DFT results

Formula & Case & Method & Remark & Result \\
\hline
non-polar orthorhombic (Pbcn) Hf0.5Zr0.5O2 with Se on 3.12% of the anion sites & fully relaxed, single Hf16Zr16O62Se2 SQS & DFT (PBEsol) & not checked against measurements & calculated band-gap energy (counting any defect levels) 2.46 eV \\
polar orthorhombic (Pca21) Hf0.5Zr0.5O2 with Y on 3.12% of the cation sites and F on 1.56% of the anion sites & stress-free, one quasi-random Zr16Hf15YO63F cell, uniform polarization reversal with oxygen crossing the cation planes, through Pbcm & HSE06 on r2SCAN+rVV10 geometries & - & calculated band-gap energy (at the transition state) 5.66 eV \\